r2SCAN+U+rVV10 run on MoOF3 (space group #8) finished: density of states effective mass of holes = 14 mₑ, valence band effective density of states Nv at 300 K = 1.3e+21 per cm³, energy separation to the next valence band of the same spin = 0.68 eV
r2SCAN+U+rVV10 run on InCrBr6 (indium chromium bromide) (space group #5) finished: density of states effective mass of holes = 3.0 mₑ, valence band effective density of states Nv at 300 K = 1.3e+20 per cm³, energy separation to the next valence band of the same spin = 0.06 eV
r2SCAN+rVV10 run on C12H12Cu3N8 (space group #2) finished: density of states effective mass of holes = 2.2 mₑ, valence band effective density of states Nv at 300 K = 8.1e+19 per cm³, energy separation to the next valence band of the same spin = 0.45 eV, depth of the opposite-spin valence-band top below the VBM = 0.07 eV
r²SCAN run on PdAuF6 (palladium gold fluoride) (space group #2) finished: density of states effective mass of holes = 4.6 mₑ, valence band effective density of states Nv at 300 K = 2.5e+20 per cm³, energy separation to the next valence band of the same spin = 0.20 eV
r2SCAN+U+rVV10 run on Co2MnO6 (space group P-1) finished: density of states effective mass of holes = 5.1 mₑ, valence band effective density of states Nv at 300 K = 2.9e+20 per cm³, energy separation to the next valence band of the same spin = 0.13 eV
r2SCAN+rVV10 run on Ag2ZnP2S6 (space group #15) finished: density of states effective mass of holes = 1.8 mₑ, valence band effective density of states Nv at 300 K = 5.8e+19 per cm³, splitting of the top two valence bands = 0.00 eV
r2SCAN+rVV10 run on As2Se3 (space group #2) finished: density of states effective mass of holes = 1.3 mₑ, valence band effective density of states Nv at 300 K = 3.7e+19 per cm³, splitting of the top two valence bands = 0.27 eV
r2SCAN+rVV10 run on Tl3GeF7 (space group #8) finished: density of states effective mass of holes = 3.7 mₑ, valence band effective density of states Nv at 300 K = 1.8e+20 per cm³, splitting of the top two valence bands = 0.35 eV